Simulation summary

An O atom (bonded to 1 In, 1 Ga and 2 Zn at 1.84 to 2.23 Å) in underdense amorphous InGaZnO4 of density 5.53 g/cm³ (defect-free, quenched sample 2) was studied in r²SCAN with semicore states (remark: such values missed their lab check; a learned potential made the glass), where its quadrupole coupling C_Q of ¹⁷O equals 1.94 MHz.